Calculated properties

ordered AlAs$_{0.5}$Sb$_{0.5}$ [P$\bar{4}$m2, No. 115], (001) in-plane biaxial strain of -0.75%; PET-OMat-S (machine-learned potential); strain energy: 0.847 meV atom⁻¹; mean in-plane stress σ$_∥$ (positive = tensile): -0.678 GPa
Al2GaInN4 [P-42m]; PET-OMAD-S (machine-learned potential); volume: 11.9 Å³/atom